Computed values

At the HSE06 level, the (111) face of Cs$_{2}$GeBr$_{6}$ [Fm-3m] (12.3 Å thick film) shows an E$_{surf}$ of 0.06 J/m^2.